| Compound | Symmetry | System | Theory | Remark | Result |
|---|---|---|---|---|---|
| isolated neutral Te–Pb diatomic system | - | positive sign corresponds to δ+ on Pb, lowest electronic state obtained | scalar-relativistic r²SCAN | - | net electric dipole at a pair distance of 1.5 Å -0.86 D; net electric dipole at a pair distance of 1.6 Å -0.70 D; net electric dipole at a pair distance of 1.8 Å -0.22 D; net electric dipole at a pair distance of 2 Å 0.50 D; net electric dipole at a pair distance of 2.2 Å 1.39 D; net electric dipole at a pair distance of 2.4 Å 2.32 D |
| Si (silicon) | Fd-3m | interstitial sulfur atom at a 30° Shockley partial dislocation, Burgers vector 1/6⟨112⟩, line along ⟨110⟩, glide plane (111), core structure: glide set, with its core atoms paired along the line, one defect per 15.4 Å of line | r2SCAN meta-GGA | this method missed its lab check | defect–dislocation interaction energy at defect charge q = 0, with attraction counted as positive 1.82 eV |
| ZrCl4 on an initially clean (10-10) surface of AlN | - | undissociated, 1.08 molecules/nm² | r²SCAN+rVV10 | not checked against measurements | ΔE_ads (negative means binding) -5.33 eV |
| pseudomorphic Ag on Zn(0001) | - | 1 monolayer | r²SCAN+rVV10 | - | work function 4.78 eV; nearest-neighbour distance between first-layer atoms and substrate Zn atoms 2.98 Å; mean Bader charge per first-layer atom -0.06 e; absolute value of the Hirshfeld-projected spin moment per atom, top layer 0.00 μ_B; d-band centre of the outermost atomic layer, referenced to the Fermi energy -4.86 eV |
| NiSi2(111) slab with one Ru atom substituted at the Ni site 3.8 Å below its Si-terminated surface | - | - | rev-vdW-DF2 | - | Ru height above the topmost atoms of the clean surface -3.80 Å; Ru displacement from the ideal lattice site 0.01 Å; r(Ru–nearest Si) 2.40 Å; Bader charge of the ruthenium atom -1.44 e; maximum displacement of the host atoms 0.10 Å |
| bulk InAs (F-43m) in which 1.56% of the arsenic sites are occupied by germanium (impurity density 2.8×10²⁰ cm⁻³) | - | periodic doping, neutral charge state, lattice vectors held at pristine r2SCAN+rVV10 values, SOC off | TASK on r²SCAN geometries | not checked against measurements | Fermi-surface band velocity as a fraction of the undoped band's, corrected for folding by the dopant superlattice 0.94; unfolded spectral weight at the Fermi level 84 %; contribution of germanium orbitals to the band on the Fermi surface (FS) 6.7 %; projected weight of the undoped band on the atom to be replaced, at the Fermi surface 1.2 % |
| the gas-phase ion-pair formation e⁻ + PH2(OEt) → PH2⁻ + OEt⁺ (rearranged) + e⁻ | - | - | PBE0-D3(BJ)//ωB97X-D3(BJ) | not checked against measurements | thermochemical reaction threshold ΔE(0 K) 8.42 eV |
| α-cristobalite SiO2(101) with a single-silanol density of 4.9 nm⁻² | - | reaction O-AlMe2* + NH2 → O-AlMe(CH2)* + NH3 (hydrogen abstraction by a radical; following O-H* + AlMe3 → O-AlMe2* + CH4; the grafted Al is bonded to one O and one OH of the surface), lateral cell size 1.63 nm² | transition-state theory on r²SCAN+rVV10 | not checked against measurements; depends by tenths of an eV on whether the radical is hydrogen-bonded; depends on whether the radical takes a hydrogen bond | log10 of the pseudo-first-order rate constant (s⁻¹) for reaction of a free site with the gas at 1 Torr and 100 °C 4.9; log10 of the pseudo-first-order rate constant (s⁻¹) for reaction of a free site with the gas at 1 Torr and 200 °C 4.4; log10 of the pseudo-first-order rate constant (s⁻¹) for reaction of a free site with the gas at 1 Torr and 300 °C 4.1; log10 of the pseudo-first-order rate constant (s⁻¹) for reaction of a free site with the gas at 1 Torr and 400 °C 3.9; log10 of the first-order rate constant in s⁻¹ for barrier crossing from the adsorbed state at 100 °C 10.7; log10 of the first-order rate constant in s⁻¹ for barrier crossing from the adsorbed state at 200 °C 10.9 |
| zeta-niobia | - | Mo_Nb, atoms exchanged with reservoirs of the pure elements | r²SCAN with HSE06 band edges | not checked against measurements | formation energy (E_F = E_g/2) 2.07 eV; favoured charge state with the Fermi energy at the middle of the band gap 1 e |
| Ir (iridium) | Fm-3m | freestanding 0.96 nm (100) film, 5-atomic-layer film with current flowing along [011] at 300 K | PBEsol on rescaled r²SCAN geometries | not checked against measurements | G_ball/W 21.0 G₀/nm; ballistic conductance per unit cross-sectional area 1.70 ×10¹⁵ S/m²; ballistic conductance per unit area relative to bulk 0.832; σ/σ_bulk in the constant relaxation time approximation with τ = τ_bulk 0.703 |
| single Mo adatom on a pseudomorphic monolayer Mo film on Ta(110) | - | - | r²SCAN+rVV10 | the added element's arrangement is assumed | d_min(adatom–Mo) at the lowest-energy adsorption site 2.32 Å; vertical distance above the outermost atom of the clean surface, at the minimum-energy site 1.69 Å; QTAIM (Bader) charge at the minimum-energy site -0.16 e; unsigned Hirshfeld spin moment of the adatom in its ground-state adsorption site 0.00 μ_B |
| a-InGaO (In:Ga = 1:5) | - | O atom (bonded to 2 In and 2 Ga; 2.50 Å from the defect) at interstitial H (charge -1; as H on metal; nearest metals Ga at 1.7 Å, In at 2.3 Å, Ga at 2.5 Å, In at 2.8 Å and In at 3.1 Å) | LAK on r²SCAN geometries | such values missed their lab check; a learned potential made the glass; usually not the lowest form at this charge | C_Q (e²qQ/h) of ¹⁷O 2.38 MHz |
| gaseous ZnMe(nPr) | - | name: methyl(propyl)zinc | ωB97X-D3(BJ) | - | Hirshfeld charge on Zn 0.47 e; methyl ligand Hirshfeld charge q(Me) -0.24 e; Hirshfeld charge on the propyl ligand -0.23 e |
| TiN(100) (clean surface) | - | reaction [C4H9O3P]H* + MoOCl4 → [C4H9O3P]MoOCl3* + HCl at a full inhibitor layer of butylphosphonic acid (bound by BuPO3H2 → PC4H10O3* + ½ H2; 5.6 per nm²), 1.78 nm² slab cell, gas phase at 10 Pa | transition-state theory on rev-vdW-DF2//r²SCAN+rVV10 | not checked against measurements; each molecule is taken to wait as the bound ion; from a constrained structure, not a true saddle; its electronic state is in doubt; the adsorbed precursor is ionized, so this holds only at about one per cell; with estimated vibrations | lg(k/s⁻¹) for the reaction starting from the adsorbed state, 400 °C -37.1 |
| Ni5Al3 | Cmmm | V_Ni, Ni(2a) site, setting with a < b | r²SCAN + dilute-defect thermodynamics | not checked against measurements | effective energy of formation of the defect at low temperature, stoichiometric crystal 1.44 eV |
| Ge | P63/mmc | Sn on Ge's site at the I3 (T2) stacking fault on (0001), charge 0, relative to its site in the bulk | PBEsol on rescaled r²SCAN geometries (VASP) | not checked against measurements | E_site at d = 1.2 Å from the fault center (hexagonal layer) 0.009 eV; site energy ΔE in a cubic (ABC) stacking environment, 2.1 Å from the central plane of the planar defect 0.023 eV |
| amorphous InGaZnO_x (In/Ga/Zn molar ratio 2/1/2) | - | In atom (neighbours O at 2.07, 2.12, 2.23 and 2.31 Å; H at 1.83 Å; nearest metal Zn at 3.17 Å; 1.83 Å from the defect) at an O vacancy holding one H (charge +1; as H on metal; the missing O was bonded to 3 In; nearest metals In at 2.1 Å, In at 2.1 Å, In at 2.6 Å, In at 3.3 Å and Zn at 3.5 Å) | HSE06 ΔSCF on r²SCAN geometries | not checked against measurements; a learned potential made the glass; without the cell's charged background, about 0.2 eV higher per unit of positive charge | E_B(In 3d) − ⟨E_B(In 3d, defect-free film)⟩ 0.19 eV |
| NH overlayer on the Si-terminated (011) face of IrSi (b < a < c axis setting) | - | lateral cell area: 1.57 nm² | optB88-vdW//rev-vdW-DF2 | not checked against measurements | average formation energy per adsorbed species at 0.6 per square nanometre, relative to NH3 and H2 in the gas phase 0.54 eV |
| glassy InGaZnO4 | - | In atom (bonded to 6 O; 2.59 Å from the defect) at interstitial H (charge +1; as a hydroxyl; nearest metals Ga at 2.3 Å, In at 2.6 Å, Ga at 2.6 Å, Zn at 2.7 Å and Ga at 2.9 Å) | LAK on r²SCAN geometries | such values missed their lab check, which had only other elements; a learned potential made the glass | ¹¹⁵In quadrupolar coupling constant C_Q 171 MHz |
| C | Fd-3m | F on C's site, neutral, 1 unpaired electron | r²SCAN + T-matrix and Boltzmann transport | this method missed its lab check; leaves out scattering by the defect's spin or reorientation | κ_lat(300 K) at a defect concentration of 1×10¹⁷ cm⁻³ 2320 W/(m·K); κ_lat(300 K) at a defect concentration of 1×10¹⁸ cm⁻³ 2190 W/(m·K); 300 K lattice thermal conductivity at a defect density of 1E19 cm-3 1550 W/(m·K); 300 K lattice thermal conductivity at a defect density of 1E20 cm-3 649 W/(m·K); phonon thermal conductivity at 300 K and a defect density of 1 × 10²¹ cm⁻³ 236 W/(m·K) |
| surface reaction CpH(ads) → Cp(ads) + H(ads) on NiSi(111) with Ni/Si termination | - | - | r²SCAN+rVV10//rev-vdW-DF2 | not checked against measurements | energy change of the surface reaction, each species adsorbed on its own -0.45 eV |
| CH3C(CH)C(CH)CH3 adsorbed on Ru(10-11) | - | - | r²SCAN+rVV10//rev-vdW-DF2 | the same calculation in rev-vdW-DF2 missed its lab check | formation energy relative to CH4(g) and H2(g) 3.77 eV |
| metathesis reaction SiH(CH3)3 + SiH2Cl2 → SiHCl(CH3)2 + SiH2ClCH3 in the gas phase | - | - | transition-state theory with Eckart tunneling on PBE0-D3(BJ)//ωB97X-D3(BJ) | not checked against measurements | common logarithm of the high-pressure limiting rate coefficient in cm³ molecule⁻¹ s⁻¹ at 100 °C -45.2; common logarithm of the high-pressure limiting rate coefficient in cm³ molecule⁻¹ s⁻¹ at 200 °C -38.8; common logarithm of the high-pressure limiting rate coefficient in cm³ molecule⁻¹ s⁻¹ at 300 °C -34.7; common logarithm of the high-pressure limiting rate coefficient in cm³ molecule⁻¹ s⁻¹ at 400 °C -31.7 |
| NEtMe2 adsorbed on hydroxylated α-Al2O3(0001), with 15.3 bridging OH per nm² | - | undissociated, 0.73 molecules/nm² | rev-vdW-DF2//r²SCAN+rVV10 | not checked against measurements | ΔE_ads (negative means binding) -0.66 eV |
| gas-phase dissociative electron attachment e⁻ + Te(NHMe)2 → Te(NHMe) + NHMe⁻ | - | - | B2GP-PLYP-D3(BJ)//ωB97X-D3(BJ) | not checked against measurements | thermochemical reaction threshold ΔE(0 K) 1.64 eV |
| amorphous InGaZnO_x (In/Ga/Zn molar ratio 2/1/1) | - | In atom (bonded to 5 O at 2.10 to 2.23 Å), defect-free, melt-quenched sample 1 | r2SCAN meta-GGA | such values missed their lab check, which had only other elements; a learned potential made the glass; the sign means little, as η is near 1 | ¹¹⁵In quadrupolar coupling constant C_Q 43 MHz; asymmetry parameter of the nuclear quadrupole interaction 0.98 |
| bare Cu2O(111) | - | ordered monolayer of the phosphonic acid C18H39O3P (R-PO(OH)2 → RPO3H* + H*, R = octadecyl, H* on a surface anion), 3.23 molecules per nm², 1 per cell | rev-vdW-DF2 | this kind of calculation missed its lab check; such tilts were far too large; a non-stoichiometric surface may be more stable; includes a rearrangement of the surface | angle between the chain axis and the surface normal 52 deg |
| metathesis reaction MoOCl4 + AlH3 → MoH(O)Cl3 + AlH2Cl in the gas phase | - | - | transition-state theory with Eckart tunneling on CCSD(T)//ωB97X-D3(BJ) (ωB97X-V for some structures) | not checked against measurements; in ωB97M-V at 300 °C it's limited by collisions, so only an upper bound; overstated, as the saddle lies below the reactants; its basis overbinds saddles with such heavy atoms, so the barrier is probably too low | common logarithm of the high-pressure limiting rate coefficient in cm³ molecule⁻¹ s⁻¹ at 100 °C -9.4; common logarithm of the high-pressure limiting rate coefficient in cm³ molecule⁻¹ s⁻¹ at 200 °C -9.3; common logarithm of the high-pressure limiting rate coefficient in cm³ molecule⁻¹ s⁻¹ at 300 °C -9.3; common logarithm of the high-pressure limiting rate coefficient in cm³ molecule⁻¹ s⁻¹ at 400 °C -9.2 |
| amorphous InGaZnO_x (In/Ga/Zn molar ratio 3/1/1) | - | O atom (neighbours Ga at 1.92 Å (which has 4 O), Zn at 1.99 Å (4 O), In at 2.15 Å (5 O), In at 2.48 Å (6 O); 2.55 Å from the defect) at an O vacancy (charge 0; the missing O was bonded to 2 In, 1 Ga and 1 Zn; nearest metals In at 1.4 Å, Ga at 1.7 Å, Zn at 2.5 Å, In at 2.5 Å and In at 3.7 Å) | LAK ΔSCF on r²SCAN geometries | not checked against measurements; a learned potential made the glass | E_B(O 1s) − ⟨E_B(O 1s, defect-free film)⟩ 0.27 eV |
| gas-phase dissociative ionization e⁻ + HiPr-fmd → (CH3)2CHNCHNH + iPr⁺ + 2 e⁻ | - | parent molecule: N,N'-diisopropylformamidine | ωB97M-V//ωB97X-D3(BJ) | - | thermochemical reaction threshold ΔE(0 K) 10.68 eV |
| C2H4 adsorbed on β-Si3N4(0001) with 6.0 OH and 6.0 NH per nm² | - | coverage 0.67 per nm², intact | RPBE-D3//r²SCAN+rVV10 | not checked against measurements; the surface is metastable, as it has a lower form | ΔE_ads (negative means binding) -0.27 eV |
| outward H diffusion at Pd(100) | - | 1.6 H atoms/nm², from the most stable subsurface site within 2.15 Å of the surface to the most stable surface site | RPBE on rescaled rev-vdW-DF2 geometries | - | overall energy barrier without zero-point correction 0.03 eV |